HSE06 hybrid DFT predicts that Ti3SnO8 in Immm, No. 71 has an average distance from Ti to its 6 nearest neighbors of 1.962 Å.
r²SCAN+D3(BJ)-ATM gives a neutral Cl vacancy in Rb2OsF2Cl4 in C2/m, No. 12 (36-atom simulation cell, with respect to the elemental phases) (remark: doubtful: it includes the strain energy of another functional's geometry) an E_form of 3.3 eV.